First-principles data

| Formula | Symmetry | System | Functional | Remark | Calculated Eg [eV] |
|---|---|---|---|---|---|
| CdZnO2 | P3m1 | -1.5% biaxial strain in the (0001) plane, other dimensions held | PBE | doubtful: so small a gap may close between the k-points | 0.05 |